Simulation summary

formula  system  functional  remark  Hf 4f7/2 binding energy (referenced to the vacuum level of the adsorbate-free surface, calibrated to one measured line) [eV]
bare monoclinic HfO2(-111)  surface Hf atom (bonded to 5 O, and to O of the adsorbate; 1.0 Å below the adsorbate-free surface's top heavy atom) beside intact adsorbed acetone, coverage 0.76 per nm²  r²SCAN ΔSCF on r²SCAN+rVV10 geometries  its lab check passed, but had no case like this; its calibration, in a metal, may not carry over; a bond of the surface opens; less sure for a transition metal in a compound  21.29